First-principles data

formula & space group & method & remark & magnetic moment [μB/atom] & observed \\
\hline
YScGe & P-62m, no. 189 & r²SCAN & - & 0.66 & - \\
BaTh(BO3)2 & R-3c, no. 167 & r²SCAN & - & 0.00 & - \\
KLaNb2O7 & Amm2 & r²SCAN & - & 0.00 & - \\
cadmium nitride (Cd3N2) & R-3c, no. 167 & r²SCAN & - & 0.00 & - \\
PbCr2S4 & P2/m, no. 10 & r2SCAN+rVV10 & - & 0.86 & - \\
ScFe2Ge2 & I4/mmm, no. 139 & GGA-PBE & - & 0.00 & - \\
WMnBe & Cmcm, no. 63 & r²SCAN & - & 0.00 & - \\
La4Rh3As2Te2 & Imm2, no. 44 & GGA-PBE & - & 0.00 & - \\
NaZn2AlS4 & I-42m & r²SCAN & - & 0.00 & - \\
HfVF6 & R-3, no. 148 & r²SCAN & - & 0.00 & - \\
Ta2WOs3 & P63/mmc, no. 194 & r²SCAN & - & 0.00 & - \\
Ca3Tm2S5 & R-3m, no. 166 & GGA-PBE & 4f moments left out & 0.00 & - \\
copper magnesium tin sulfide (Cu2MgSnS4) & I-42m, no. 121 & r2SCAN+rVV10 & - & 0.00 & - \\
iodine dioxide (IO2) & P21/c, no. 14 & r²SCAN & - & 0.00 & - \\
CaMg3SiN4 & I41/a & r²SCAN & - & 0.00 & - \\
SmAu4In & F-43m, no. 216 & r²SCAN & 4f moments left out & 0.00 & - \\
Mn3AlC & Pm-3m, no. 221 & GGA-PBE & - & 0.77 & saturation moment per atom = 0.75 μB (cubic perovskite) \\
Na3VO2(HIO6)·5H2O & P-1 & r2SCAN+rVV10 & - & 0.00 & - \\
NaLiZn2N2 & R-3m, no. 166 & r²SCAN & - & 0.00 & - \\
SrMgSbF & P4/nmm, no. 129 & r²SCAN & - & 0.00 & - \\
ScInO3 & R3c, no. 161 & r²SCAN & - & 0.00 & - \\
VBr4F & Fmm2, no. 42 & r2SCAN+D4 & - & 0.00 & - \\
Cr3TeBr4Cl3 & P3m1 & r2SCAN+rVV10 & - & 0.00 & - \\
MoBrF2 & C2/m, no. 12 & r2SCAN+rVV10 & - & 0.00 & - \\